Calculated properties

* hafnon (HfSiO4), Ti-for-Hf substitution adjacent to a P-for-Si substitution, charge 0, spin 1/2, about C2v symmetry, nucleus: Hf with 8 O at 2.11 to 2.27 Å, 3.71 Å from the atom with the most spin, mean of 2 alike: HSE06 (remark: hardly checked against measurements for such a metal; the isotropic part lacks core polarization) isotropic hyperfine coupling constant of ¹⁷⁷Hf 3.48 MHz, axial part (A∥ − A_iso)/2 of the ¹⁷⁷Hf hyperfine tensor 0.33 MHz
* ordered Mg0.125Zn0.875Se (space group #216), P interstitial, atomically ordered alloy, each species in equilibrium with its pure elemental phase: rev-vdW-DF2 with HSE06 band edges (remark: a lower state may be missing; not checked against measurements) defect formation energy with EF halfway between the VBM and CBM 3.07 eV, stable charge state q at midgap EF 1 e